Simulation summary

Formula & Case & Method & Remark & (+1/0) donor level above the valence band [eV] & (+1/0) donor level below the conduction band [eV] \\
\hline
bixbyite In$_2$O$_3$ & Al-on-In substitution, on the In site with 6 O neighbours at a mean 2.18 Å, net spin 1 μB at charge +1 and 0 μB at charge 0, in a metastable form at charge +1 & HSE06 & the host itself traps this carrier about as well & 0.34 & 2.26 \\